Formula	Space group	System	Functional	Remark	Result
CdIn4O8Zn	R3m, no. 160	+0.8% isotropic strain within the (0001) plane	r²SCAN	without LO-TO splitting	highest Γ-point phonon frequency 625 cm⁻¹
Al5As3GaN3	P3m1, no. 156	-	LDA	doubtful: it includes the strain energy of another functional's geometry	ΔHf -0.7 eV atom⁻¹
AuCu4Sb	F-43m	-	GGA-PBEsol	-	lowest zone-centre optic mode frequency (negative when imaginary) 20.52 cm⁻¹
RbLiMgS2	I-4m2	-	r²SCAN	-	average volume per atom 23 A^3/atom
C2CsF2O6Rb5	Pm, no. 6	-	r²SCAN	-	average nearest-neighbor distance at the 8-coordinate Cs site 3.074 angstrom
InOPb3	Pm-3m, no. 221	-	SevenNet-0 (machine-learned potential)	-	C11 60.73 GPa; C12 23.50 GPa; C44 -1.88 GPa
K2PdSe2	Immm	-	PBEsol+DMFT	-	maximum PM-phase persistent d-shell moment 0.012 μB; largest instantaneous d-shell magnetic moment 0.737 μB
IrRbS2	R3m, no. 160	-	GGA-PBEsol	-	average volume per atom 21 A^3/atom